Calculated properties

Within PBEsol, monoclinic Ag2Al2SeS3 (C2, No. 5) ((001) plane strained biaxially by -1.5%) is found to have a hole mass (harmonic mean over directions) of 0.574 m_e, an energy relative to the unstrained cell of 2.479 meV/atom and a mean in-plane stress, positive in tension of -1.208 GPa. Within TASK, cubic ZrCoAs (F-43m, No. 216) is found to have a hole mass (harmonic mean over directions) of 0.998 m_e. Within PBEsol, K2TaNbO6 (Pm) (remark: doubtful) is found to have a hole mass (harmonic mean over directions) of 1.492 m_e. Zn3S2Se (I-4m2) (-1.5% biaxial strain in the (001) plane, other dimensions held) was studied in GLLB-SC, where its hole mass (harmonic mean over directions) equals 0.376 m_e.